First-principles data

Within r2SCAN, the tetragonal YPd2Si2(112) surface (space group I4/mmm) is found to have a surface energy of 1.44 J/m². The (001) surface of Hf2Ag (space group I4/mcm) was studied in r2SCAN+rVV10, where its surface energy equals 1.82 J/m². Within r2SCAN, the tetragonal Nd5Pd2Bi(103) surface (space group I4/mcm) is found to have a surface energy of 0.91 J/m². the pyrochlore Y2Zr2O7(211) surface was studied in r2SCAN, where its surface energy equals 1.69 J/m². the sillenite Bi12GaO20(111) surface was studied in r2SCAN, where its surface energy equals 0.58 J/m². Within r2SCAN+U+rVV10, the orthorhombic La3VO6(201) surface (space group Cmc21) is found to have a surface energy of 1.12 J/m². The (111) surface of SrIrGa3 (space group Cmcm) was studied in r2SCAN, where its surface energy equals 1.04 J/m². the monoclinic As2TeSe6(100) surface (space group C2/m) was studied in r2SCAN+D4, where its surface energy equals 0.23 J/m². Within r2SCAN, the hexagonal Gd2Co7B3(0001) surface (space group P6/mmm) is found to have a surface energy of 2.08 J/m². Within r2SCAN, the monoclinic La3U2O10(101) surface (space group C2/m) (remark: may be polar) is found to have a surface energy of 0.98 J/m². the rhombohedral Hf2PSe2(0001) surface (space group R-3m) was studied in r2SCAN, where its surface energy equals 0.04 J/m². The (113) surface of Ba2YInTe5 (space group Cmc21) was studied in r2SCAN (remark: may be polar), where its surface energy equals 0.42 J/m². Within r2SCAN+U+rVV10, the monoclinic CrTiNbO6(10-1) surface (space group Pc) is found to have a surface energy of 1.50 J/m². the monoclinic SrMnGe2O6(22-1) surface (space group C2/c) was studied in r2SCAN+U, where its surface energy equals 0.92 J/m². Within r2SCAN+U, the kagome-staircase Mn3V2O8(010) surface is found to have a surface energy of 0.92 J/m². Within r2SCAN, the trigonal Ti3C2(10-12) surface (space group P-3m1) is found to have a surface energy of 1.98 J/m². the tetragonal Cu5Ga9Se16(001) surface (space group P-4m2) was studied in r2SCAN (remark: may be polar), where its surface energy equals 0.53 J/m². the full-Heusler Fe2VSi(211) surface was studied in r2SCAN, where its surface energy equals 2.72 J/m². Within r2SCAN+rVV10, the orthorhombic ScAuAl2(021) surface (space group Cmcm) is found to have a surface energy of 1.59 J/m². Within r2SCAN, the tetragonal GaTi8N4(310) surface (space group I4/m) is found to have a surface energy of 2.07 J/m². the monoclinic Sr3IrO6(100) surface (space group P21/c) was studied in r2SCAN+rVV10 (remark: perhaps lowered by a distortion), where its surface energy equals 1.24 J/m². Within r2SCAN+rVV10, the orthorhombic AgCdGaTe3(021) surface (space group C2221) is found to have a surface energy of 0.46 J/m². the triclinic CuMg7In8F40(111) surface (space group P-1) was studied in r2SCAN, where its surface energy equals 0.88 J/m². Within r2SCAN, the rhombohedral BaAl2O(BO3)2(10-14) surface (space group R32) is found to have a surface energy of 0.84 J/m². Within r2SCAN, the orthorhombic Th2Zn2In(111) surface (space group Cmmm) is found to have a surface energy of 1.21 J/m². the trigonal Na2Pb2S3(11-22) surface (space group P-3m1) was studied in r2SCAN+rVV10, where its surface energy equals 0.32 J/m². the orthorhombic Sm2Pd5Cu5(011) surface (space group Cmmm) was studied in r2SCAN, where its surface energy equals 1.53 J/m². Within r2SCAN, the trigonal SrCu2GeS4(01-14) surface (space group P3221) is found to have a surface energy of 0.60 J/m². The (311) surface of BiGa26N27 (space group Fm-3m) was studied in r2SCAN (remark: may be polar), where its surface energy equals 1.33 J/m². Within r2SCAN, the tetragonal Pd4S(112) surface (space group P-421c) is found to have a surface energy of 1.16 J/m². The (11-23) surface of Sr3Co2O6 (space group R-3c) was studied in r2SCAN (remark: may be polar), where its surface energy equals 1.03 J/m². The (102) surface of ZnGa2SiP4 (space group I-42m) was studied in r2SCAN, where its surface energy equals 0.96 J/m².